Simulation summary

* Pt2MgCa2 [Immm]: r²SCAN electron phonon coupling lambda 0.22, three lowest branches share of lambda 34 %, superconducting temperature 0.00 K, superconducting temperature anisotropic 0.00 K, Sommerfeld coefficient with phonon enhancement 6.1 mJ/(K² mol of formula units), states of both spins at Fermi level 0.42 per eV per atom
* Zn3Sc3N [Fd-3m]: r²SCAN electron phonon coupling lambda 0.27, three lowest branches share of lambda 3 %, superconducting temperature 0.00 K, superconducting temperature anisotropic 0.12 K, Sommerfeld coefficient with phonon enhancement 8.5 mJ/(K² mol of formula units), states of both spins at Fermi level 0.41 per eV per atom